Computed values

Within r2SCAN on HSE06 geometries, the point defect Co(Si) in 3C-silicon carbide (3C polytype, charge -1, spin 2, about D2d symmetry, nucleus: C with 4 Si at 1.88 to 1.89 Å, 3.61 Å from the atom with the most spin, mean of 8 alike) (remark: in a test radical the isotropic part was over 25% off the all-electron value) is found to have an isotropic ¹³C hyperfine coupling a of -0.23 MHz and an axial ¹³C hyperfine coupling b (A∥ = a + 2b) of 0.27 MHz.
Within HSE06, the O(C)–Ge(C) complex in cubic diamond (carbon) (charge -1, spin 1/2, about C1 symmetry, nucleus: C with 3 C at 1.47 to 1.55 Å and 1 Ge at 2.24 Å, 2.94 Å from the atom with the most spin) is found to have an isotropic ¹³C hyperfine coupling a of 30.2 MHz, an axial ¹³C hyperfine coupling b (A∥ = a + 2b) of 4.90 MHz, a net spin on the atom (in its Voronoi cell) of 0.040 electrons, a net s spin on the atom (in its PAW sphere) of 0.005 electrons and a net p spin on the atom (in its PAW sphere) of 0.025 electrons.